Simulation summary

We ran r2SCAN on Sr2AuSb (Fm-3m) and found that its formation enthalpy is -1.07 eV atom⁻¹.
When Li2TiSe3 (Imm2) is calculated with PBEsol, the formation enthalpy is -1.06 eV atom⁻¹.
When ordered Mg0.5Cd0.5S (P1) is calculated with r2SCAN, the formation enthalpy is -1.19 eV atom⁻¹.
When WTa2S5Te (P3m1) is calculated with LDA, the formation enthalpy is -0.96 eV atom⁻¹.
When Rb2HgF6 (Fm-3m) is calculated with PBEsol, the formation enthalpy is -1.79 eV atom⁻¹.
We ran r2SCAN on Sr4PbTe5 (I4/m) and found that its formation enthalpy is -1.73 eV atom⁻¹.
We ran SCAN on ScPdAg (I4mm) and found that its formation enthalpy is -0.66 eV atom⁻¹.
When ZrVBi (I4/mmm) is calculated with AM05 (remark: doubtful: it includes the strain energy of another functional's geometry), the formation enthalpy is -0.11 eV atom⁻¹.
We ran SG4 on BSe (R-3m) (remark: doubtful: it includes the strain energy of another functional's geometry) and found that its formation enthalpy is -0.16 eV atom⁻¹.
We ran r2SCAN on La3Zn3Si2Ge (R32) and found that its formation enthalpy is -0.74 eV atom⁻¹.
When BaLaZnIn3 (P3m1) is calculated with PBEsol, the formation enthalpy is -0.48 eV atom⁻¹.
When SrCuGe (I41md) is calculated with PET-MAD-S 1.6 (machine-learned potential), the formation enthalpy is -0.47 eV atom⁻¹.
We ran rVV10 on CuAu2AsSe4 (I-42m) (remark: doubtful: it includes the strain energy of another functional's geometry) and found that its formation enthalpy is 0.05 eV atom⁻¹.
We ran PBEsol on Zr8Fe3Ni (P422) and found that its formation enthalpy is -0.21 eV atom⁻¹.
When Ta3RhPt2 (P4/mmm) is calculated with TM, the formation enthalpy is -0.57 eV atom⁻¹.
We ran r2SCAN on WPd2 (Immm) and found that its formation enthalpy is -0.04 eV atom⁻¹.